{"formula": "orthorhombic Ba₃Ag₃In₂ intermetallic", "sg": "Cmcm", "xc": "DFT-r2SCAN", "N(EF) [per eV per atom]": 0.71}
{"formula": "tetragonal Ba₂Au₃ZnBi₄ intermetallic", "sg": "P-4m2", "xc": "r²SCAN+rVV10", "N(EF) [per eV per atom]": 0.21}
{"formula": "orthorhombic Hf₂Cu₅Zn₅ intermetallic", "sg": "Pmmm", "xc": "DFT-r2SCAN", "N(EF) [per eV per atom]": 0.30}
{"formula": "Sr4RhCu3", "sg": "Pmm2", "xc": "DFT-r2SCAN", "N(EF) [per eV per atom]": 0.57}
{"formula": "rhombohedral LaNi₂Rh intermetallic", "sg": "R-3m", "xc": "DFT-r2SCAN", "N(EF) [per eV per atom]": 0.70}
{"formula": "rhombohedral titanium telluride (TiTe₂)", "sg": "R-3m", "xc": "r²SCAN+rVV10", "N(EF) [per eV per atom]": 0.41}
{"formula": "Ti2NbBi", "sg": "P4/mmm", "xc": "DFT-r2SCAN", "N(EF) [per eV per atom]": 0.74}
{"formula": "rhombohedral NiPd₃Ga₄ intermetallic", "sg": "R3", "xc": "DFT-r2SCAN", "N(EF) [per eV per atom]": 0.28}
{"formula": "cubic yttrium rhodium phosphide (Y₂Rh₆P)", "sg": "Fm-3m", "xc": "DFT-r2SCAN", "N(EF) [per eV per atom]": 0.87}
{"formula": "orthorhombic plutonium antimonide (PuSb₂)", "sg": "Cmce", "xc": "r²SCAN+rVV10", "N(EF) [per eV per atom]": 0.46}
{"formula": "rhombohedral BaRh₂Cu intermetallic", "sg": "R3m", "xc": "DFT-r2SCAN", "N(EF) [per eV per atom]": 0.83}
{"formula": "Ba2YZrO6", "sg": "Fm-3m", "xc": "DFT-r2SCAN", "N(EF) [per eV per atom]": 0.50}
{"formula": "Zn2Ga5Al5", "sg": "C2/m", "xc": "DFT-r2SCAN", "N(EF) [per eV per atom]": 0.35}
{"formula": "tetragonal PaPd₆Tl intermetallic", "sg": "P4/mmm", "xc": "DFT-r2SCAN", "N(EF) [per eV per atom]": 0.14}
{"formula": "orthorhombic ScMg₂Sn₃ intermetallic", "sg": "Cmmm", "xc": "DFT-r2SCAN", "N(EF) [per eV per atom]": 0.43}
{"formula": "VW2Al", "sg": "P42/mmc", "xc": "DFT-r2SCAN", "N(EF) [per eV per atom]": 0.39}